DFT results

Crystal, System, Functional, C_Q(⁶⁹Ga) [MHz], Voronoi atomic spin population ρ [electrons]
gallium nitride (GaN), "complex formed by calcium at the gallium position and aluminum at the gallium position, charge +1, spin 1, about C1 symmetry, nucleus: Ga with 4 N at 1.91 to 1.98 Å, 4.07 Å from the atom with the most spin", r²SCAN on HSE06 geometries, 19.3, -0.005